Simulation summary

compound & space group & case & method & remark & result \\
\hline
In & - & (001) film, about 13 Å thick, with Mo for the outermost In & DFT (PBE) & doubtful & near-Fermi-level density of states (DOS, window half-width ≈ 0.2 eV) 0.806 states/eV per atom \\
GeSb$_{2}$Te$_{4}$ & R-3m & - & DFT (PBEsol) & doubtful & near-Fermi-level density of states (DOS, window half-width ≈ 0.2 eV) 0.322 states/eV per atom \\
(010) Hf$_{2}$Ti$_{7}$ surface & Amm2 & film thickness 20.4 Å & DFT (PBE) & - & near-Fermi-level density of states (DOS, window half-width ≈ 0.2 eV) 1.219 states/eV per atom \\
CSi$_{7}$ & Cm & - & r2SCAN meta-GGA & - & near-Fermi-level density of states (DOS, window half-width ≈ 0.2 eV) 0.032 states/eV per atom \\
LaC$_{2}$ & - & slab cut parallel to the (001) plane, around 13 angstroms thick, outermost carbon swapped out for iodine & DFT (PBE) & - & near-Fermi-level density of states (DOS, window half-width ≈ 0.2 eV) 0.306 states/eV per atom \\
CoAl & - & slab cut parallel to the (001) plane, roughly 12 angstroms thick, using the ordered phase's crystallographic axes, outermost aluminum atoms replaced by silver & r2SCAN meta-GGA & - & near-Fermi-level density of states (DOS, window half-width ≈ 0.2 eV) 0.702 states/eV per atom; DOS spin polarization near E$_{F}$ -45.23 %; highest spin moment of any atom 1.722 μ_B \\
CoNiSi4 & R-3m & (11-20) surface, 3.8 Å film & DFT (PBE) & - & near-Fermi-level density of states (DOS, window half-width ≈ 0.2 eV) 0.502 states/eV per atom \\
4H hexagonal Ag & - & - & DFT (PBEsol) & - & near-Fermi-level density of states (DOS, window half-width ≈ 0.2 eV) 0.279 states/eV per atom; average v$_{F}$ 13.54 10⁵ m/s \\
YBr & P-3m1 & - & rVV10 & - & near-Fermi-level density of states (DOS, window half-width ≈ 0.2 eV) 1.379 states/eV per atom; average v$_{F}$ 2.017 10⁵ m/s \\
(10-10) TiMoN$_{2}$ surface & P-3m1 & film thickness 9.9 Å & DFT (PBEsol) & - & near-Fermi-level density of states (DOS, window half-width ≈ 0.2 eV) 0.436 states/eV per atom \\
ZrMoS$_{4}$ & Pmma & ultrathin sheet, 2-layer stack & DFT-LDA & - & near-Fermi-level density of states (DOS, window half-width ≈ 0.2 eV) 0.556 states/eV per atom \\
LaNiBP & P4/nmm & (100) surface, 12.1 Å film & r2SCAN meta-GGA & - & near-Fermi-level density of states (DOS, window half-width ≈ 0.2 eV) 0.329 states/eV per atom \\
NbC & - & slab cut parallel to the (110) plane, around 13 angstroms thick, outermost niobium swapped out for titanium & DFT (PBEsol) & - & near-Fermi-level density of states (DOS, window half-width ≈ 0.2 eV) 0.396 states/eV per atom \\
(001) MgAg$_{2}$ surface & Cmcm & film thickness 9.5 Å & DFT (PBE) & - & near-Fermi-level density of states (DOS, window half-width ≈ 0.2 eV) 0.306 states/eV per atom \\
B2 NiMn & Pm-3m & - & r2SCAN meta-GGA & - & near-Fermi-level density of states (DOS, window half-width ≈ 0.2 eV) 0.494 states/eV per atom; average v$_{F}$ 4.808 10⁵ m/s; DOS spin polarization near E$_{F}$ -38.50 %; highest spin moment of any atom 3.830 μ_B \\
(110) NiRu surface & P4/mmm & film thickness 5.4 Å & r²SCAN+rVV10 & - & near-Fermi-level density of states (DOS, window half-width ≈ 0.2 eV) 1.503 states/eV per atom \\
(001) PdAs$_{2}$ surface & Pa-3 & film thickness 11.9 Å & DFT-LDA & doubtful & near-Fermi-level density of states (DOS, window half-width ≈ 0.2 eV) 0.241 states/eV per atom \\
(10-10) ZrTa$_{2}$C$_{3}$ surface & P-3m1 & film thickness 5.5 Å & r2SCAN meta-GGA & - & near-Fermi-level density of states (DOS, window half-width ≈ 0.2 eV) 0.439 states/eV per atom \\
(10-10) epsilon-TiO surface & - & film thickness 11.4 Å & PBE+rVV10L+U & - & near-Fermi-level density of states (DOS, window half-width ≈ 0.2 eV) 0.357 states/eV per atom \\
(10-10) LaPd$_{2}$Zn surface & P6$_{3}$/mmc & film thickness 3.8 Å & r2SCAN meta-GGA & - & near-Fermi-level density of states (DOS, window half-width ≈ 0.2 eV) 0.631 states/eV per atom \\
TaW & - & slab cut parallel to the (100) plane, around 11 angstroms thick, outermost tantalum swapped out for molybdenum & WC & - & near-Fermi-level density of states (DOS, window half-width ≈ 0.2 eV) 1.234 states/eV per atom \\
Ta2VCN2 & Amm2 & - & DFT (PBE) & - & near-Fermi-level density of states (DOS, window half-width ≈ 0.2 eV) 0.211 states/eV per atom \\
(11-20) LiFeSSe surface & P3m1 & film thickness 5.3 Å & r2SCAN meta-GGA & doubtful & near-Fermi-level density of states (DOS, window half-width ≈ 0.2 eV) 0.912 states/eV per atom \\
(11-20) TaMoCN surface & P3m1 & film thickness 5.9 Å & r2SCAN meta-GGA & - & near-Fermi-level density of states (DOS, window half-width ≈ 0.2 eV) 0.361 states/eV per atom \\